First-principles data

1. wurtzite BeO (P63mc), Mg on Be's site next to a vacancy of Be, in the lowest form on its migration path: hybrid DFT (HSE06) (remark: a rival form or path lies close; not checked against measurements) relaxation volume of the defect with charge -2, electron chemical potential at the VBM 14.0 Å^3, relaxation volume at charge -2, Fermi level at the bottom of the conduction band -2.0 Å^3
2. an N dangling bond (backed by two Si and one Ga) near the interface of Si3N4 on the polar faces of Al0.25Ga0.75N, 1.4 Å into the amorphous Si3N4 from interface 1, the metal face, (0001), of Al0.25Ga0.75N against Si3N4, total charge 0, reaction: N-H → bare N + H on a nearby anion: HISS (remark: one path at one site in one model; a route with other bond changes is lower; not checked against measurements) E_a,fwd 1.50 eV, E_TS − E_FS 0.49 eV